First-principles data

Experimentally, unstrained La2Si2O7 (phase not stated) has a refractive index of 1.762 (at 589 nm, greatest principal value). Calculations on lanthanum disilicate (space group P21/m) ((001) biaxial strain, ε = +1%) with DFT-PBEsol yield a lowest zone-centre optic mode frequency (negative when imaginary) of 59.15 cm^-1, an ε∞ (isotropic average) of 3.375 and a n_avg (long-wavelength limit, mean over directions) of 1.837. Calculations on hexagonal PtSn with CHGNet 0.3.0 (machine-learned potential) (remark: doubtful: it relaxed to a cell whose proportions differ from the given one's by over 8%; without LO-TO splitting) yield a highest phonon wavenumber at q = 0 (without LO–TO splitting) of 112 cm^-1.